DFT results

GGA-PBEsol predicts that eta-AuSn$_{4}$ (Ccce) ((001)-plane biaxial strain: +1%, cell clamped out of plane) has a computed electronic band gap of 0.00 eV.